Calculated properties

CuRuO4 [Pnc2, no. 30] / r2SCAN+U / magnitude of the Ru quadrupole coupling constant 148 MHz / maximum ruthenium nuclear quadrupole resonance (NQR) frequency 44.2 MHz
C14H10N2O9Zn [C2/c, no. 15] / r2SCAN+rVV10 / energy above the ground-state hull 180 meV per atom / cohesive energy per atom 5.25 eV/atom / mass density 1.95 g/cc
CsRbBi2O4 [C2, no. 5] / DFT-r2SCAN / average partial charge on cesium by Bader partitioning 0.83 e / average partial charge on rubidium by Bader partitioning 0.85 e / average partial charge on bismuth by Bader partitioning 1.69 e / average partial charge on oxygen by Bader partitioning -1.27 e
gold(III) fluoride (AuF3) [R-3c, no. 167] / DFT-r2SCAN / ⟨V_Bader⟩(Au) 14.9 Å^3 / ⟨V_Bader⟩(F) 15.5 Å^3